{"compound": "AlB2BiO6", "space_group": "C2, #5", "system": "zinc-for-aluminum substitution (ZnAl), 1-in-4 replacement", "method": "WC", "net spin moment of the cell [μB]": 1, "largest spin moment on one atom [μB]": 0.251}
{"compound": "ringwoodite (Mg2O4Si)", "system": "iridium-for-magnesium substitution (IrMg), 1-in-8 replacement", "method": "PBEsol", "remark": "doubtful: the moment doesn't fit the electron count, so bands are partly filled on this k-mesh", "net spin moment of the cell [μB]": 0.875, "largest spin moment on one atom [μB]": 0.558}
{"compound": "LaYSiO5", "space_group": "Pc", "system": "In substituting for Si (site 1 of 2), 1 in 4", "method": "PBEsol", "net spin moment of the cell [μB]": 1, "largest spin moment on one atom [μB]": 0.463}
{"compound": "AgAlCr4S8", "space_group": "F-43m, #216", "system": "neutral native silver interstitial (Ag_{i}), 28-atom supercell", "method": "r²SCAN+rVV10", "remark": "not the ground state; doubtful: the moment doesn't fit the electron count, so bands are partly filled on this k-mesh", "net spin moment of the cell [μB]": 24.89, "largest spin moment on one atom [μB]": 3.023}